| formula | system | functional | remark | result |
|---|---|---|---|---|
| methylated amorphous SiO₂ with 2.8 × 10¹⁴ Si-CH₃/cm² and 1.4 × 10¹⁴ OH/cm² (SiOCH model) | (ethylcyclopentadienyl)(pyrrolyl)ruthenium adsorbed on a full inhibitor layer of acetic acid (bound by AcOH + OH* → C2H3O2* + H2O; 0.7 per nm²), 1.45 nm² surface unit cell, gas-phase pressure of 10 Pa | transition-state theory on rev-vdW-DF2//r2SCAN+rVV10 | not checked against measurements; one patch of a glass that a learned potential made; the slab may have a lower form; with estimated vibrations | lg θeq for molecular adsorption at 250 °C, with no reactions considered -9.2 |
| native copper oxide modeled as Cu₂O(100) with 5.6 bridging OH nm⁻² | bis(2,4-dimethylpentadienyl)ruthenium adsorbed, 1.43 nm² surface unit cell, gas-phase pressure of 10 Pa | transition-state theory on HSE06-D3(BJ)//r2SCAN+rVV10 | not checked against measurements | lg θeq for molecular adsorption at 250 °C, with no reactions considered -4.1 |
| clean TiN(100) surface | tricarbonyl(trimethylenemethane)ruthenium adsorbed on a full inhibitor layer of N,N-dimethylaniline (bound by PhNMe2 → C8H10N* + ½ H2; 2.2 per nm²), less one molecule per cell,, 1.78 nm² surface unit cell, gas-phase pressure of 10 Pa | transition-state theory on r2SCAN+rVV10 | not checked against measurements; its electronic state is in doubt; with estimated vibrations | lg θeq for molecular adsorption at 250 °C, with no reactions considered -4.9 |
| non-crystalline TiO₂ with 4.1 surface OH groups per square nanometer | MoCl5 adsorbed on a full inhibitor layer of aniline (bound by aniline + OH* → C6H6N* + H2O; 2.7 per nm²), 1.46 nm² surface unit cell, gas-phase pressure of 10 Pa | transition-state theory on HSE06-D3(BJ)//r2SCAN+rVV10 | not checked against measurements; its electronic state is in doubt; one patch of a glass that a learned potential made; with estimated vibrations | lg θeq for molecular adsorption at 400 °C, with no reactions considered -2.5 |
| bare (0001) face of ruthenium | tricarbonyl(1,3-cyclohexadiene)ruthenium adsorbed on a full inhibitor layer of (dimethylamino)trimethylsilane (bound by SiMe3(NMe2) → SiC5H14N* + ½ H2; 1.9 per nm²), 1.57 nm² surface unit cell, gas-phase pressure of 10 Pa | transition-state theory on rev-vdW-DF2//r2SCAN+rVV10 | not checked against measurements; it binds more strongly between the inhibitors; with estimated vibrations | lg θeq for molecular adsorption at 250 °C, with no reactions considered -11.5 |
| amorphous Si₃N₄ film surface with NH₂ and NH site densities of 4.3 and 4.3 nm⁻², respectively | (2,4-dimethylpentadienyl)(ethylcyclopentadienyl)ruthenium adsorbed on a full inhibitor layer of acetic acid (bound by AcOH + NH2* → C2H3O2* + NH3; 4.3 per nm²), less one molecule per cell,, 1.16 nm² surface unit cell, gas-phase pressure of 10 Pa | transition-state theory on r2SCAN+rVV10 | not checked against measurements; one patch of a glass that a learned potential made; the slab has a lower form; with estimated vibrations | lg θeq for molecular adsorption at 250 °C, with no reactions considered -6.1 |
| bare cubic TaN(100), distorted | MoF6 adsorbed, 1.54 nm² surface unit cell, gas-phase pressure of 10 Pa | transition-state theory on rev-vdW-DF2//r2SCAN+rVV10 | not checked against measurements; a structure isn't fully relaxed; its electronic state is in doubt; the ideal slab's distortion is peculiar to this cell | lg θeq for molecular adsorption at 250 °C, with no reactions considered 0.0 |
| bare (110) face of molybdenum | triethylaluminium adsorbed on a full inhibitor layer of butanethiol (bound by BuSH → C4H9S* + ½ H2; 5.9 per nm²), less one molecule per cell,, 1.54 nm² surface unit cell, gas-phase pressure of 10 Pa | transition-state theory on rev-vdW-DF2//r2SCAN+rVV10 | not checked against measurements; with estimated vibrations | lg θeq for molecular adsorption at 250 °C, with no reactions considered -9.2 |
| bare (110) face of tungsten | MoOCl4 adsorbed on a full inhibitor layer of (dimethylamino)trimethylsilane (bound by SiMe3(NMe2) → SiC5H14N* + ½ H2; 2.0 per nm²), less one molecule per cell,, 1.48 nm² surface unit cell, gas-phase pressure of 10 Pa | transition-state theory on r2SCAN+rVV10 | not checked against measurements; with estimated vibrations | lg θeq for molecular adsorption at 400 °C, with no reactions considered 0.0 |
| non-crystalline Ta₂O₅ with 4.7 surface OH groups per square nanometer | MoCl5 adsorbed on a full inhibitor layer of butylphosphonic acid (bound by BuPO3H2 + OH* → PC4H10O3* + H2O; 4.7 per nm²), less one molecule per cell,, 1.27 nm² surface unit cell, gas-phase pressure of 10 Pa | transition-state theory on HSE06-D3(BJ)//r2SCAN+rVV10 | not checked against measurements; one patch of a glass that a learned potential made; the reference layer relaxed to a lower form; the slab has a lower form; with estimated vibrations | lg θeq for molecular adsorption at 400 °C, with no reactions considered -4.1 |
| Si(100)-(2×1), with one Cl on each dimer atom | methylsilane adsorbed, 1.18 nm² cell, gas at 10 Pa | transition-state theory on optB88-vdW//r2SCAN+rVV10 | not checked against measurements | lg θeq for molecular adsorption at 250 °C, with no reactions considered -8.4 |
| bare (111) face of copper | HfCl4 adsorbed on a full inhibitor layer of methanethiol (bound by MeSH → CH3S* + ½ H2; 6.1 per nm²), 1.48 nm² surface unit cell, gas-phase pressure of 10 Pa | transition-state theory on optB88-vdW//r2SCAN+rVV10 | not checked against measurements; the inhibitors move aside, over an unknown barrier; with estimated vibrations | lg θeq for molecular adsorption at 250 °C, with no reactions considered -4.7 |
| non-crystalline Al₂O₃ with 7.2 surface OH groups per square nanometer | MoO2Cl2 adsorbed on a full inhibitor layer of 1,2-ethanedithiol (bound by ethanedithiol + OH* → C2H5S2* + H2O; 2.7 per nm²), 1.11 nm² surface unit cell, gas-phase pressure of 10 Pa | transition-state theory on HSE06-D3(BJ)//r2SCAN+rVV10 | not checked against measurements; one patch of a glass that a learned potential made; the slab has a lower form; with estimated vibrations | lg θeq for molecular adsorption at 400 °C, with no reactions considered -5.2 |
| AlN(0001), with NH2 on three in four of the top Al atoms and NH3 on the rest | trichloro(cyclopentadienyl)hafnium adsorbed, 1.00 nm² cell, gas at 10 Pa | transition-state theory on optB88-vdW//r2SCAN+rVV10 | not checked against measurements; the polar slab has an unscreened field | lg θeq for molecular adsorption at 250 °C, with no reactions considered -7.2 |
| non-crystalline HfO₂ with 6.7 surface OH groups per square nanometer | tetrakis(dimethylamido)hafnium adsorbed on a full inhibitor layer of hexafluoroacetylacetone (enol) (bound by Hhfac + OH* → C5HO2F6* + H2O; 2.5 per nm²), 1.19 nm² surface unit cell, gas-phase pressure of 10 Pa | transition-state theory on rev-vdW-DF2//r2SCAN+rVV10 | not checked against measurements; one patch of a glass that a learned potential made; with estimated vibrations | lg θeq for molecular adsorption at 250 °C, with no reactions considered -10.8 |
| bare Co(0001) | MoO2Cl2 adsorbed on a full inhibitor layer of 3-hexyne (bound by hexyne → C6H9* + ½ H2; 3.4 per nm²), 1.47 nm² cell, gas at 10 Pa | transition-state theory on rev-vdW-DF2//r2SCAN+rVV10 | not checked against measurements; with estimated vibrations | lg θeq for molecular adsorption at 400 °C, with no reactions considered -11.2 |
| bare (111) face of platinum | tetrakis(dimethylamido)hafnium adsorbed on a full inhibitor layer of bis(dimethylamino)dimethylsilane (bound by SiMe2(NMe2)2 → SiC6H17N2* + ½ H2; 1.2 per nm²), less one molecule per cell,, 1.67 nm² surface unit cell, gas-phase pressure of 10 Pa | transition-state theory on optB88-vdW//r2SCAN+rVV10 | not checked against measurements; with estimated vibrations | lg θeq for molecular adsorption at 250 °C, with no reactions considered 0.0 |